m-HfO2 (001) slab in vacuum (P21/c, 6 cation layers), 2×1 cell, bare, doped with 2 Al for Hf and 1 O vacancy per 53 Å² cell, dopants in the middle layers by r2SCAN on r2SCAN+rVV10 geometries (remark: not checked against measurements) => E_sol(Al) w.r.t. α-Al₂O₃ and monoclinic HfO2 1.314 eV per Al, magnitude of the change in the vacuum-level step ΔE_vac due to doping 0.21 eV